K₈Au₂OSe (No. 65) by r²SCAN → electrons per atom (filled shells, K 3p) 5.9, band centre from the Fermi level (filled shells, K 3p) -15.39 eV, electrons per atom (filled shells, Au 5d) 9.9, band centre from the Fermi level (filled shells, Au 5d) -3.92 eV, electrons per atom (filled shells, O 2p) 5.4, band centre from the Fermi level (filled shells, O 2p) -1.70 eV
SnIrSe₃ (No. 11) by r²SCAN+rVV10 → electrons per atom (filled shells, Sn 5s) 1.6, band centre from the Fermi level (filled shells, Sn 5s) -6.46 eV, electrons per atom (filled shells, Sn 5p) 2.0, electrons per atom (filled shells, Ir 5d) 7.7, band centre from the Fermi level (filled shells, Ir 5d) -2.74 eV, electrons per atom (filled shells, Se 4p) 4.3